DFT results

With r²SCAN, we obtain for the (010) surface plane of palladium boride Pd2B [Pnnm] (12.7 Å thick layer) a computed band gap of 0.00 eV.

With HISS, we obtain for the (001) surface plane of lithium ruthenium oxide LiRuO3 [Pnma] (7.5 Å thick layer) (remark: doubtful: it includes the strain energy of another functional's geometry) a surface energy of 0.27 J/m2.

With PET-OMat-S (machine-learned potential), we obtain for Sn3Ge5S2Se4Te2 [I4mm] an energy of formation of -0.25 eV/atom.

Calculations on the point defect Cl_S (site 2 of 3) in lanthanum silver tin sulfide La3AgSnS7 [P63] (site fraction 1/14) with LDA yield a net spin moment of the cell of 1 μB and a largest spin moment on one atom of 0.373 μB.

Calculations on the neutral point defect V_O (4-fold site) in calcium iron gallium oxide CaFeGaO4 [Cmcm] (28-atom supercell) with N12 (remark: doubtful: the moment doesn't fit the electron count, so bands are partly filled on this k-mesh) yield a net spin moment of the cell of 1.084 μB and a largest spin moment on one atom of 3.709 μB.

With r²SCAN+SOC, we obtain for the point defect Au_Pt in intermetallic PtCu6 [R-3m] (site fraction 1/4) (remark: doubtful: it includes the strain energy of another functional's geometry) a substitution energy of 0.44 eV.

With GGA-PBEsol, we obtain for Ba2Br3I3Pb [P-62m] a bulk modulus of 33 GPa.

With HISS, we obtain for the point defect As_Al (site 1 of 2) in strontium dialuminate [C2/c] (site fraction 1/16) a computed widest gap near the Fermi level of 5.617 eV and a computed gap between filled and empty levels of 5.617 eV. Experimentally, SrAl4O7 (C2/c) has an optical gap of 5.11 eV (powder, doped with 15% Dy3+, combustion synthesis, UV absorption).